First-principles data

1. ordered CuHg0.5Zn2.5AlTe5 (C2): DD-RSH-CAM with spin-orbit coupling calculated Eg^dir − Eg (DD-RSH-CAM) 0.00 eV
2. Sc2Sr3N4 (Pnna): r2SCAN meta-GGA net magnetization 0.0 μB/atom
3. (011)-oriented HfAl2O5 surface (Cmcm): r2SCAN meta-GGA ionization potential (IP) 6.8 eV
4. TiBeP (P63/mmc): r2SCAN meta-GGA E_f -0.7 eV atom⁻¹